Calculated properties

## nitrogen substituting for oxygen in amorphous indium gallium zinc oxide (In:Ga:Zn = 1:1:4), EF = EC, relative to ½N2 and ½O2, O site bonded in the pristine host to Zn at 1.91, 1.95 and 1.96 Å and In at 2.18 Å
HISS results
remark: a learned potential made the glass; not checked against measurements, and a related check on crystals missed; a single hole may be bound too weakly; one site in one model
E_form, charge state 0: 5.08 eV

## Si [Fd-3m], In on Si's site at the extrinsic stacking fault on (111), charge 0, with its carrier, as in a heavily doped crystal
r²SCAN (VASP) results
Bader charge on In at the site closest to the fault plane: 0.3 e
closest indium–silicon contact at the position nearest the plane of the fault: 2.504 angstrom
distance of the In atom from its nominal position when occupying the site nearest the fault plane: 0.01 angstrom
Q_Bader(In), far from the fault: 0.2 e
smallest indium–silicon separation well away from the fault: 2.513 angstrom
distance of the In atom from its ideal site in the bulk-like region far from the fault: 0.01 angstrom

## (10-14) facet of CoCl2, reaction Co* + 2 Cl* + 2 HCOOH(g) → Co vacancy + Co(HCOO)2(g) + 2 HCl(g) at a top Co atom (originally bonded to 5 Cl), 1.49 nm² slab cell
RPBE//r²SCAN+rVV10 results
remark: r2SCAN+rVV10 missed its lab check on which materials etch; its electronic state is in doubt
overall reaction energy per removed atom: 1.60 eV

## (CH3)3CN adlayer on the Si-terminated Mo3Si(110) surface, slab cell with a surface area of 2.03 nm²
r²SCAN+rVV10//rev-vdW-DF2 results
remark: not checked against measurements
average formation energy per adsorbate at a coverage of 0.5 nm⁻², relative to gas-phase CH4, NH3 and H2: 2.21 eV
average formation energy per adsorbate at a coverage of 1.0 nm⁻², relative to gas-phase CH4, NH3 and H2: 2.19 eV
average formation energy per adsorbate at a coverage of 1.5 nm⁻², relative to gas-phase CH4, NH3 and H2: 2.19 eV
average formation energy per adsorbate at a coverage of 2.0 nm⁻², relative to gas-phase CH4, NH3 and H2: 2.21 eV
average formation energy per adsorbate at a coverage of 2.5 nm⁻², relative to gas-phase CH4, NH3 and H2: 2.31 eV
average formation energy per adsorbate at a coverage of 3.0 nm⁻², relative to gas-phase CH4, NH3 and H2: 2.39 eV